Simulation summary

With HSE06-D3(BJ)//r²SCAN+rVV10, we obtain for the reaction MoCl5 → MoCl4* + Cl* at a full inhibitor layer of 3-hexyne (bound by hexyne + H* → C6H11*; 2.5 per nm²) on a-HfO2 (6.7 OH/nm²) (1.19 nm² supercell) (remark: not checked against measurements; an unconfirmed saddle; includes a rearrangement of the surface; one patch of a glass that a learned potential made) a transition-state level, with the zero of energy at the separated reactants of -0.36 eV and an inhibitor-induced shift in transition-state energy (inhibited minus uninhibited surface, each at its best site) of 2.53 eV.
With r²SCAN+rVV10, we obtain for the reaction O-H* + Hf(NEtMe)4 → O-Hf(NEtMe)3* + HNEtMe (Hf(NEtMe)4 = tetrakis(ethylmethylamido)hafnium) at a full inhibitor layer of bis(dimethylamino)dimethylsilane (bound by SiMe2(NMe2)2 + H* → SiC4H12N* + C2H7N; 2.1 per nm²) on a-SiO2 (4.1 OH/nm²) (1.45 nm² supercell) (remark: not checked against measurements; from a constrained structure, not a true saddle; one patch of a glass that a learned potential made; the slab has a lower form) a transition-state level, with the zero of energy at the separated reactants of 0.04 eV and an activation barrier relative to the adsorbed state of 0.83 eV.
With optB88-vdW//r²SCAN+rVV10, we obtain for the reaction Ru(dmbd)(CO)3 → C9H9O3Ru* + H* (by C-H scission; Ru(dmbd)(CO)3 = tricarbonyl(2,3-dimethylbutadiene)ruthenium) at a full inhibitor layer of 3-hexyne (bound by hexyne → C6H9* + ½ H2; 3.2 per nm²) on Ru (0001), bare (1.57 nm² supercell) (remark: not checked against measurements; the inhibitors move aside, over an unknown barrier) a transition-state level, with the zero of energy at the separated reactants of 1.55 eV, an activation barrier relative to the adsorbed state of 2.12 eV and an inhibitor-induced shift in transition-state energy (inhibited minus uninhibited surface, each at its best site) of 4.42 eV.
Calculations on the reaction O-H* + HfCl4 → O-HfCl3* + HCl at a full inhibitor layer of butylphosphonic acid (bound by BuPO3H2 + OH* → PC4H10O3* + H2O; 5.4 per nm²) on a-Al2O3 (7.2 OH/nm²) (1.11 nm² supercell) with rev-vdW-DF2//r²SCAN+rVV10 (remark: not checked against measurements; from a constrained structure, not a true saddle; one patch of a glass that a learned potential made; the reference layer relaxed to a lower form; the slab has a lower form) yield a transition-state level, with the zero of energy at the separated reactants of 6.41 eV, an activation barrier relative to the adsorbed state of 6.76 eV and an inhibitor-induced shift in transition-state energy (inhibited minus uninhibited surface, each at its best site) of 7.73 eV.
Calculations on the reaction [C6H5N]H* + Mo(NMe2)4 → [C6H5N]Mo(NMe2)3* + HNMe2 (Mo(NMe2)4 = tetrakis(dimethylamido)molybdenum) at a full inhibitor layer of aniline (bound by aniline → C6H6N* + ½ H2; 2.0 per nm²) on W (110), bare (1.48 nm² supercell) with optB88-vdW//r²SCAN+rVV10 (remark: not checked against measurements) yield a transition-state level, with the zero of energy at the separated reactants of 0.05 eV, an activation barrier relative to the adsorbed state of 1.12 eV, a reaction energy to the adsorbed products, relative to the separated reactants of -1.31 eV and a ΔE_r for non-interacting reactants going to non-interacting products of -1.29 eV.
With optB88-vdW//r²SCAN+rVV10, we obtain for the reaction IiPr → C9H15N2* + H* (by C-H scission, on the surface's metal atoms; IiPr = 1,3-diisopropylimidazol-2-ylidene) on clean (100)-oriented TiN surface (1.16 nm² supercell) (remark: r2SCAN+rVV10 missed its lab check on barriers) a transition-state level, with the zero of energy at the separated reactants of -0.08 eV.
With optB88-vdW//r²SCAN+rVV10, we obtain for the reaction SiH2(NEt2)2 → C8H21N2Si* + H* (by C-H scission; SiH2(NEt2)2 = bis(diethylamino)silane) at a full inhibitor layer of aniline (bound by aniline → C6H6N* + ½ H2; 2.6 per nm²) on Mo (110), bare (1.54 nm² supercell) (remark: not checked against measurements) a transition-state level, with the zero of energy at the separated reactants of 1.92 eV, an activation barrier relative to the adsorbed state of 2.84 eV, an inhibitor-induced shift in transition-state energy (inhibited minus uninhibited surface, each at its best site) of 4.35 eV and a reaction energy to the adsorbed products, relative to the separated reactants of 1.64 eV.
With r²SCAN+rVV10, we obtain for the reaction MoCl5 → MoCl4* + Cl* at a full inhibitor layer of acetylacetone (enol) (bound by Hacac → C5H7O2* + H*; 2.6 per nm²), less one molecule per cell, on clean TiSi2(001) with the C54 structure (1.57 nm² supercell) (remark: not checked against measurements; from a constrained structure, not a true saddle; the inhibitors move aside, over an unknown barrier; the slab has a lower form) a transition-state level, with the zero of energy at the separated reactants of -5.33 eV, an activation barrier relative to the adsorbed state of 0.29 eV and an inhibitor-induced shift in transition-state energy (inhibited minus uninhibited surface, each at its best site) of 1.92 eV.